## amorphous InGaZnO4 (cooled at 3 K/ps), O atom (bonded to 1 Ga and 2 Zn; 3.61 Å from the defect) at an O vacancy (charge +2; the missing O was bonded to 3 In and 1 Zn; nearest metals In at 2.2 Å, In at 2.3 Å, In at 2.6 Å, Zn at 2.7 Å and Ga at 3.1 Å)
r²SCAN results
remark: such values missed their lab check; a learned potential made the glass
C_Q(¹⁷O): 5.11 MHz
electric field gradient asymmetry parameter: 0.43